Simulation summary

Formula	System	Functional	Remark	Lower bound on the imaginary frequency of the transition state [cm⁻¹]
(101) surface of α-cristobalite SiO2 with 4.9 Q³ silanols per nm²	reaction O-AlBr2* + NH3 → O-AlBr(NH2)* + HBr (co-reactant's ligand exchange; following O-H* + AlBr3 → O-AlBr2* + HBr; the grafted Al is bonded to one O and one OH of the surface), simulation box cross-sectional area: 1.63 nm2	r²SCAN+rVV10	the saddle covers only part of the step; the saddle may be that of another motion; so low a frequency is only rough	54
(100) silicon with a 2×1 dimer reconstruction and every dimer atom singly I-terminated	etch step (*Si)2(*SiI)SiI + H2O(g) + H2O(g) → (*Si)2(*SiI)Si(OH) + HI(g) + H2O(g) (H2O replacing I, with a second H2O as the proton's relay), simulation box with 1.18 nm² in-plane area	r²SCAN+rVV10	includes the strain of a crowded layer; so low a frequency is only rough	50